DFT results

| Compound | Symmetry | System | experiment | Functional | Remark | Total magnetic moment per atom [μ_B/atom] |
|---|---|---|---|---|---|---|
| Bi2O11V4 | C2/m | - | - | PBE+U | - | 0.00 |
| Al5CoCu3 | P2/m | - | - | DFT (PBEsol) | - | 0.05 |
| Co2FeNi2Ru | Pm | ε_[010] = +2%, uniaxial | - | DFT (PBE) | - | 1.14 |
| TbH2 | Fm-3m | -0.75% biaxial strain in the (111) plane | - | LDA (VWN) | not the ground state | 1.97 |
| CuFe2Ni | Cm | - | - | DFT (PBEsol) | - | 1.43 |
| Co7Mn | P4/mmm | +3% biaxial strain parallel to (001) | - | DFT-LDA | - | 1.76 |
| RuNbO4 | Cmmm | - | - | LAK | - | 0.20 |
| Br3CsV | P63/mmc | +3% biaxial strain parallel to (0001) | - | DFT (PBEsol) | - | 0.60 |
| AgCrTe2 | R3m | +3% biaxial strain in the (0001) plane | - | LDA (VWN) | - | 0.75 |
| FeO6Sr2Ti | Fm-3m | under uniaxial strain of +3% in the [110] direction, other dimensions fixed | - | vdW-DF2 | doubtful | 0.39 |
| CuO6Pb2Te | I4/m | ε_biax = +2% in the (001) plane, all other strains zero | - | r²SCAN+rVV10 | - | 0.10 |
| beta-Mn2V2O7 | C2/m | - | - | vdW-DF | - | 0.91 |
| B2 CoFe | Pm-3m | at 12 GPa | CoFe (Pm-3m) at ambient pressure: saturation moment per atom = 2.5 μB (0 K) | LDA (VWN) | - | 2.15 |
| Cr2O7SiZn2 | P-421m | - | - | DFT (r2SCAN) | - | 0.00 |
| NbO8Ti2V | Pmmm | +2% biaxial strain parallel to (100) | - | DFT (PBEsol) | - | 0.13 |
| CrN2W | P-6m2 | - | - | DFT (PBE) | - | 0.19 |